- amorphous multicomponent oxide with In, Ga and Zn cations in a mole ratio of 2:1:2, O atom (bonded to 2 In and 1 Zn; 3.49 Å from the defect) at an O vacancy holding one H (charge -1; as H on metal; the missing O was bonded to 2 In and 1 Ga; nearest metals Ga at 1.6 Å, In at 1.6 Å, In at 2.8 Å, Ga at 3.2 Å and Zn at 3.5 Å): DFT (r2SCAN) (remark: not checked against measurements; a learned potential made the glass; it may ionize in a larger cell; metals trap two of the electrons, and in HSE06 such forms are almost never as stable as charge +1; without the cell's charged background, about 0.2 eV higher per unit of positive charge; with the core hole its sign may differ) O 1s BE shift (initial state only) vs. mean O BE of the defect-free film 0.07 eV, initial-state O 1s core-level shift (CLS) from the same atom's binding energy in the pristine structure -0.22 eV
- an intermediate of the gas-phase oxidative addition Rh(hfac)(CO) + CH4 → RhH(hfac)(CH3)(CO), singlet, with both the old and the new bonds; hfac: hexafluoroacetylacetonate: ωB97X-D3(BJ) S − S(separated reactants) at 298 K and 1 bar -131.8 J/(mol K), Σq_Hirshfeld (atoms of reactant 1) -0.09 e
- V_Si close to the interface between pseudomorphic Ge and Si(001), 3.4 Å into the Si from interface 1, at a site bonded to 4 Si, Fermi level at the VBM of Ge, against Si: HISS (remark: one site in one model; a nearby site is lower; a lower state of another sort isn't counted; the defect moves or rebonds away from this site; not checked against measurements) E_f (q = -1) 4.66 eV
- SiH3SiHSiH3–H bond-breaking step Si3H8* → SiH3SiHSiH3* + H* on Si-terminated Mo3Si(110) with 3.7 PF3 nm⁻² preadsorbed, 1.35 nm² cell: rev-vdW-DF2 (remark: this method missed its lab check on clean surfaces' barriers; the layer rearranges into a higher form than its reference, and a lower one may exist; the barrier may be too high, as the path starts above the reactants' lowest state) intrinsic activation energy of the surface step, from the adsorbed reactant 0.84 eV, E_a of the reverse step, with the products adsorbed apart as the reference 0.95 eV
- otherwise H-covered Ge(001)-2×1, reaction Sb(CH3)3(g) → Sb(CH3)2* + CH3* (dissociative adsorption) at the two atoms of one dimer (bare Ge and bare Ge), 2.56 nm² cell: HSE06-D3(BJ)//r2SCAN+rVV10 (remark: not checked against measurements; one fragment hasn't reached its own site; other bonds change too) reaction energy from separated reactants to product -2.29 eV
- interstitial H atom near the interface of a HfSiO4 layer on Si(001), 0.1 Å into the amorphous HfSiO4 from interface 2, the lower (001) face of Si against HfSiO4, bonded to 2 Si at charge +1, bonded to 1 Si at charge -1: hybrid DFT (HSE06) (remark: one site in one model) total spin magnetic moment (q = 0) 1 μB, length of the shortest bond formed by the H atom, with Si, charge state 0 1.501 Å, IAO partial charge on H (charge state 0) -0.12 e, largest Hirshfeld atomic magnetic moment, on Si, in charge state 0 0.46 μB
- amorphous SiOCN with 11 at.% H (Si40O40N18C10H14 model), reaction Si-C + HCl → Si-Cl + H-C of one molecule with one Si-C bond, lowest found in a search over such bonds: r2SCAN+rVV10 (remark: this method missed its lab check on reaction energies; the glass is a bond-switching model) Δ_rE relative to the infinitely separated molecule and glass, negative if exoergic -2.77 eV
- tetragonal (P42/nmc) HfO2 with K on 6.25% of the cation sites and compensating vacancies on 4.69% of the O sites, stress-free, one quasi-random Hf30K2O61 cell: DFT (LDA) (remark: not checked against measurements; the tetragonal cell is distorted, and is tetragonal only on average; the cell is held, and may deform if free) mean optical dielectric constant 4.98